Calculated properties

B₂AsP (I4̄2d), (110)-oriented surface by r2SCAN+rVV10 => E_surf 2.04 J m⁻²
Ti₄Au₅C₃ (Pmmn), (001)-oriented surface by r²SCAN => E_surf 1.03 J m⁻²
YZrRe₃Os (P6₃mc), (202̄3)-oriented surface by r²SCAN => E_surf 2.79 J m⁻²
PmCd₂F₇ (I4/m), (101)-oriented surface by r2SCAN+rVV10 (remark: perhaps lowered by a distortion) => E_surf 0.87 J m⁻²
Zn₂P₂S₆ (P1̄), (012̄)-oriented surface by r²SCAN => E_surf 0.12 J m⁻²
FeZn₂ (P4/mmm), (100)-oriented surface by r²SCAN => E_surf 1.21 J m⁻²
UTe₁₅O₄₈ (R3̄), (022̄1)-oriented surface by r²SCAN (remark: may be polar) => E_surf 1.34 J m⁻²
Mg₃(SO₄)₂(SeO₄) (Cmcm), (201)-oriented surface by r²SCAN (remark: may be polar) => E_surf 0.93 J m⁻²
CeThO₄ (P6₃mc), (0001)-oriented surface by r2SCAN+rVV10 (remark: may be polar) => E_surf 0.69 J m⁻²
TaW4 (I4/mmm), (112) surface by r²SCAN => E_surf 3.73 J m⁻²
SrCaLaBiO₆ (Pc), (010)-oriented surface by r²SCAN => E_surf 1.07 J m⁻²
CuAl (P2/m), (101̄)-oriented surface by r²SCAN => E_surf 1.06 J m⁻²